Calculated properties

DFT (PBEsol) gives CdPbSSe [P4/mmm] a minimum optical phonon frequency ω_min at the Γ point (imaginary modes negative) of -55.33 1/cm.
Experiment gives Ir (fcc, Fm-3m) a bulk modulus of 371 GPa (298 K, annealed). SevenNet-l3i5 (machine-learned potential) gives hcp Ir [P63/mmc] a K0 of 347 GPa.
HSE06 hybrid DFT predicts that LuO₆Sc₂Y [P4/mmm] (constrained to the LuYAl₂O₆ lattice) has a calculated Eg^dir of 3.965 eV.
r2SCAN meta-GGA predicts that Ba4SrZr5O15 [Cmmm] has a heat of formation of -3.6 eV/atom.
HSE03 predicts that C₅Si₃Ti₂ [P3m1] (+2.4% [11̄00] uniaxial strain) has a calculated energy gap of 1.5 eV.
DFT-LDA predicts that CMo₂NTi₄ [P3̄m1] (at 4 GPa) has an electronic density of states near the Fermi level (within about 0.2 eV) of 0.897 states/eV per atom.
DFT-LDA predicts that BiGeS₄Sb [R3m] ((0001) biaxial strain, ε = +2%) has a direction-averaged hole mass mh (harmonic mean) of 0.204 mₑ, an E(ε) − E(0) of 5.887 meV per atom and a direction-averaged in-plane stress σip (positive for tension) of 2.095 GPa.
Experiment gives CuLaOSe (P4/nmm) a hole mass of 1.6 m_e (film, 1.7e+21 carriers per cm³, Mg-doped, degenerate, Drude analysis with Hall data, free-carrier absorption). AM05 predicts that CuLaOSe [P4/nmm] ((110) biaxial strain, ε = -1.5%) has a direction-averaged hole mass mh (harmonic mean) of 0.597 mₑ, an E(ε) − E(0) of 3.409 meV per atom and a direction-averaged in-plane stress σip (positive for tension) of -2.140 GPa.